With DD-RSH-CAM, we obtain for a Sc-on-Al substitution in AlSb (aluminum antimonide) a d_min(Sc–Sb), q = 0 of 2.80 Å and an off-center distance of the Sc dopant, charge state 0 of 0.13 Å.